{"compound": "GaSb", "space_group": "#216", "system": "interstitial Be at the core of the 90° Shockley partial dislocation with Sb core atoms, Burgers vector 1/6⟨112⟩, line along ⟨110⟩, glide plane (111), core structure: glide set, with the double-period reconstruction, one defect per 17.3 Å of line", "method": "r2SCAN meta-GGA", "Be nearest-neighbour distance at the dislocation core (q = -2) [Å]": 2.17, "Löwdin atomic charge of Be at the dislocation core (defect charge state -2) [e]": 1.30, "distance from the dislocation core center to the most stable site, q = -2 [Å]": 0.9, "excess Voronoi volume, in the undecorated dislocation core, of the lowest-energy site for defect charge -2 [%]": 2.7}